First-principles data

Crystal; Space group; Case; Theory; Remark; Result
ScAuCaSe3; P2_1/m; -; r2SCAN + SOC; The undoped crystal's own electrons and holes change the coefficient by 10 μV/K or more up to 10¹⁹ per cm³ at 300 K, up to 10²⁰ at 600 K and up to 10²⁰ at 900 K, and the second set's often at heavier doping and lower temperature too. Those values hang on the gap, and on giving electrons and holes the same relaxation time. r2SCAN usually makes a gap too narrow. HSE06 gives these bands a gap of 0.18 eV; "intrinsic conductivity per unit relaxation time (σ/τ) at T = 300 K 2.0 ×10¹⁸ per Ω m s; intrinsic conductivity per unit relaxation time (σ/τ) at T = 600 K 5.2 ×10¹⁸ per Ω m s; intrinsic conductivity per unit relaxation time (σ/τ) at T = 900 K 8.1 ×10¹⁸ per Ω m s"
TaCuAg2Te4; P-42m; at T = 300 K; r2SCAN+rVV10; -; "upper cut-off frequency enclosing 50% of the integrated spectral thermal conductivity κ(ω) 18 1/cm; upper cut-off frequency enclosing 90% of the integrated spectral thermal conductivity κ(ω) 41 1/cm"
β-selenious anhydride; -; -; r2SCAN and r2SCAN+rVV10; -; highest polar LO phonon frequency 956 1/cm
Sr4Ba3O7; Immm; -; r2SCAN; -; E_f -2.85 eV atom⁻¹
Ag7Pt; Fm-3m; -; PBEsol + SOC; -; "Drude plasma frequency 6.0 eV; Fermi velocity v_F (rms) 1.00 ×10⁶ m/s; logarithmic average phonon frequency ω_log 12 meV; Allen–Dynes root-mean-square phonon frequency ω_2 14 meV; electron-phonon coupling constant λ times mean square phonon energy 19 meV²; median phonon energy weighted by α²F(ω)/ω 13 meV"
BeP2 (beryllium diphosphide); P4_12_12; -; r2SCAN; signs depend on the cell's orientation; electronic contribution to the electro-optic coefficient r41 0.00 pm/V
BaSrZnAs2; Cmc21; -; r2SCAN; -; "powder SHG coefficient 12.2 pm/V; maximum SHG coefficient d for parallel pump and harmonic polarizations 21.4 pm/V; Miller's ratio 0.020 pm/V"
Ruddlesden-Popper HfSr2O4; -; -; r2SCAN; -; "phonon frequency ω of the mode with the highest Raman intensity 77 1/cm; % of total integrated Raman intensity in the dominant peak 49; scattering efficiency of the strongest Raman line 42 ×10⁻⁹ per cm per sr; total Raman scattering efficiency 85 ×10⁻⁹ per cm per sr; Tr(ε_∞)/3 3.80"
BiMgO2F; P4mm; -; r2SCAN; -; "powder SHG coefficient 3.03 pm/V; maximum SHG coefficient d for parallel pump and harmonic polarizations 5.03 pm/V; Miller's ratio 0.138 pm/V"
PaAcS4; P4/mmm; at T = 300 K; r2SCAN+rVV10; -; "lattice thermal conductivity κ_L of an individual 100 nm crystallite along the a axis 3.8 W/(m·K); lattice thermal conductivity along the b axis within a single 100 nm grain 3.8 W/(m·K); intragranular κ_lat along the c axis (grain size 100 nm) 2.1 W/(m·K)"
Mg(HSeO3)2·4H2O; C2/c; -; HSE06; -; "high-frequency dielectric constant 2.38; refr. index 1.54; birefringence δ 0.055; R (below E_g) 0.045; electronic polarizability 17.7 Å³ per formula unit"
InZr2N MAX phase; -; -; r2SCAN; -; "% change in a per 1% change in cell volume 0.34; relative change in cell parameter c (%) for a relative volume change of 1% 0.32"